Calculated properties

We ran r²SCAN+SOC on IrZrBa in P4/nmm and found that its electronic density of states near the Fermi level (within about 0.2 eV) is 0.921 states/eV per atom.
We ran HSEsol on Ti4Zn in I4/mmm (-2.4% biaxial strain in the (100) plane) and found that its electronic density of states near the Fermi level (within about 0.2 eV) is 0.769 states/eV per atom, its strain energy is 15.91 meV per atom and its half-trace of the in-plane stress tensor (compression negative) is -6.701 GPa.
We ran DFT (LDA) on Ni2Al3 in P63/mmc (on the lattice of Ni2Si3) and found that its electronic density of states near the Fermi level (within about 0.2 eV) is 0.480 states/eV per atom.
We ran optB88-vdW on AlNiCoNb in F-43m (-1% uniaxial deformation along [111]) and found that its electronic density of states near the Fermi level (within about 0.2 eV) is 0.992 states/eV per atom, its average band velocity magnitude at E<sub>F</sub> is 2.143 10⁵ m/s, its spin polarisation near the Fermi level is -24.52 % and its highest spin magnetic moment among all atomic sites is 0.535 μ_B.
We ran DFT-PBEsol on Al<sub>2</sub>IrPt in I-4m2 and found that its electronic density of states near the Fermi level (within about 0.2 eV) is 0.446 states/eV per atom, its average band velocity magnitude at E<sub>F</sub> is 5.155 10⁵ m/s, its Voigt–Reuss–Hill shear modulus is 37.41 GPa, its VRH-averaged elastic modulus E is 106.1 GPa, its elastic modulus C<sub>11</sub> is 270.8 GPa and its elastic modulus C<sub>12</sub> is 241.4 GPa.
We ran DFT (r2SCAN) on ZrSc<sub>4</sub> in I4/m and found that its electronic density of states near the Fermi level (within about 0.2 eV) is 1.375 states/eV per atom, its ħω_p (directional average) is 2.427 eV, its bare in-plane plasma frequency ω<sub>p</sub>,ab is 2.325 eV, its ω<sub>p</sub> ∥ c is 2.620 eV, its directionally averaged resistivity–mean free path product is 19.06 10⁻¹⁶ Ω m² and its resistivity–mean free path product in the basal plane is 20.26 10⁻¹⁶ Ω m².
When Rh<sub>6</sub>La<sub>2</sub>BC in Fm-3m is calculated with HISS, the electronic density of states near the Fermi level (within about 0.2 eV) is 0.263 states/eV per atom.
We ran r²SCAN-L on Al<sub>4</sub>NAs<sub>3</sub> in Amm2 ((010) plane strained biaxially by +2%) (remark: doubtful: the average over energy may be far from the value at the Fermi level itself, and can even change the other way) and found that its electronic density of states near the Fermi level (within about 0.2 eV) is 0.100 states/eV per atom.
When InPdTi in Cmcm (cell parameters taken from HfPdIn) is calculated with DFT (r2SCAN), the electronic density of states near the Fermi level (within about 0.2 eV) is 0.558 states/eV per atom, the spin polarisation near the Fermi level is -11.67 %, the highest spin magnetic moment among all atomic sites is 0.671 μ_B, the ħω_p (directional average) is 3.490 eV and the directionally averaged resistivity–mean free path product is 17.11 10⁻¹⁶ Ω m².
When TaW3Ni2 in Fmm2 is calculated with DFT (LDA), the electronic density of states near the Fermi level (within about 0.2 eV) is 0.869 states/eV per atom.
We ran DFT (r2SCAN) on AuKCs<sub>2</sub>F<sub>6</sub> in Fm-3m (cell parameters taken from Cs<sub>2</sub>KCuF<sub>6</sub>) (remark: doubtful: a missing or small moment may come from starting with too little spin, or none) and found that its electronic density of states near the Fermi level (within about 0.2 eV) is 1.004 states/eV per atom.
When CaNiZnAl2 in I4mm is calculated with PBEsol+SOC, the electronic density of states near the Fermi level (within about 0.2 eV) is 0.564 states/eV per atom.
We ran hybrid DFT (HSE06) on Mo<sub>2</sub>CSi in Pmn2<sub>1</sub> and found that its electronic density of states near the Fermi level (within about 0.2 eV) is 0.429 states/eV per atom.
We ran DFT-PBEsol on SnCd<sub>4</sub>S<sub>5</sub> in I4/mmm (cell parameters taken from Pb<sub>4</sub>SnS<sub>5</sub>) and found that its electronic density of states near the Fermi level (within about 0.2 eV) is 0.107 states/eV per atom.
When Hf2TiNbGe2 in P-4m2 is calculated with WC, the electronic density of states near the Fermi level (within about 0.2 eV) is 0.570 states/eV per atom.
We ran DFT (LDA) on TiP in P-6m2 and found that its electronic density of states near the Fermi level (within about 0.2 eV) is 1.188 states/eV per atom, its average band velocity magnitude at E<sub>F</sub> is 2.149 10⁵ m/s, its spin polarisation near the Fermi level is -1.85 % and its highest spin magnetic moment among all atomic sites is 0.305 μ_B.
We ran DFT (r2SCAN) on CaBi2 in Cmcm and found that its electronic density of states near the Fermi level (within about 0.2 eV) is 0.317 states/eV per atom.
We ran MS2 on Ga<sub>3</sub>Rh<sub>2</sub>RuSc<sub>3</sub> in P-62m and found that its electronic density of states near the Fermi level (within about 0.2 eV) is 0.721 states/eV per atom.
We ran optPBE-vdW on Sn<sub>2</sub>GaCd in P4/mmm (remark: doubtful) and found that its electronic density of states near the Fermi level (within about 0.2 eV) is 0.495 states/eV per atom and its average band velocity magnitude at E<sub>F</sub> is 10.06 10⁵ m/s.
When AlMn in Pm-3m ((111) plane strained biaxially by -1%) is calculated with r²SCAN+SOC, the electronic density of states near the Fermi level (within about 0.2 eV) is 0.529 states/eV per atom, the highest spin magnetic moment among all atomic sites is 3.313 μ_B and the largest single-atom μ<sub>orb</sub> (magnitude) is 0.012 μ_B. When unstrained AlMn (τ, P4/mmm) is measured, the ordered moment is 1.94 μB (for Mn).
We ran hybrid DFT (HSE06) on Ru<sub>4</sub>ZrSi<sub>3</sub> in P4/mmm and found that its electronic density of states near the Fermi level (within about 0.2 eV) is 0.073 states/eV per atom.
When SrCaCo4Ge4 in Cmmm is calculated with DFT (r2SCAN), the electronic density of states near the Fermi level (within about 0.2 eV) is 0.372 states/eV per atom.
We ran DFT (r2SCAN) on Sn3SiGe4 in Cm and found that its electronic density of states near the Fermi level (within about 0.2 eV) is 0.067 states/eV per atom.
When Si3C in R3m (at 7.5 GPa) is calculated with DFT-PBEsol, the electronic density of states near the Fermi level (within about 0.2 eV) is 0.234 states/eV per atom, the average band velocity magnitude at E<sub>F</sub> is 9.000 10⁵ m/s, the ħω_p (directional average) is 6.362 eV, the bare in-plane plasma frequency ω<sub>p</sub>,ab is 6.562 eV, the ω<sub>p</sub> ∥ c is 5.942 eV and the directionally averaged resistivity–mean free path product is 11.71 10⁻¹⁶ Ω m².
We ran hybrid DFT (HSE06) on Ga<sub>3</sub>CoY<sub>2</sub> in Cm (cell parameters taken from Y<sub>2</sub>CoSn<sub>3</sub>) and found that its electronic density of states near the Fermi level (within about 0.2 eV) is 0.600 states/eV per atom.
When Co<sub>2</sub>TaB<sub>2</sub> in I4/mmm ((110) plane strained biaxially by -2.25%) is calculated with DFT (r2SCAN), the electronic density of states near the Fermi level (within about 0.2 eV) is 0.455 states/eV per atom, the strain energy is 22.48 meV per atom and the half-trace of the in-plane stress tensor (compression negative) is -17.58 GPa.
When MgTiZn in P4/nmm is calculated with r²SCAN+SOC, the electronic density of states near the Fermi level (within about 0.2 eV) is 0.609 states/eV per atom.
When YAu in Cmcm is calculated with DFT-PBEsol, the electronic density of states near the Fermi level (within about 0.2 eV) is 0.681 states/eV per atom, the average band velocity magnitude at E<sub>F</sub> is 3.854 10⁵ m/s, the ħω_p (directional average) is 3.788 eV and the directionally averaged resistivity–mean free path product is 15.79 10⁻¹⁶ Ω m².
We ran DFT-PBEsol on PbSi<sub>2</sub>Ge<sub>2</sub> in Cm (cell parameters taken from SnSi<sub>2</sub>Ge<sub>2</sub>) and found that its electronic density of states near the Fermi level (within about 0.2 eV) is 0.088 states/eV per atom.
We ran HLE17 on Zn<sub>4</sub>PbSeTe<sub>4</sub> in I4/mmm and found that its electronic density of states near the Fermi level (within about 0.2 eV) is 0.368 states/eV per atom.
When MgNbTi<sub>2</sub> in P4/mmm (cell parameters taken from Ti<sub>2</sub>NbIn) is calculated with DFT (LDA), the electronic density of states near the Fermi level (within about 0.2 eV) is 1.286 states/eV per atom and the average band velocity magnitude at E<sub>F</sub> is 2.641 10⁵ m/s.
When W<sub>2</sub>CGe in R3m is calculated with DFT-PBEsol, the electronic density of states near the Fermi level (within about 0.2 eV) is 0.524 states/eV per atom, the average band velocity magnitude at E<sub>F</sub> is 5.217 10⁵ m/s, the Voigt–Reuss–Hill shear modulus is 72.90 GPa, the VRH-averaged elastic modulus E is 199.1 GPa, the elastic modulus C<sub>11</sub> is 334.8 GPa and the elastic modulus C<sub>12</sub> is 175.7 GPa.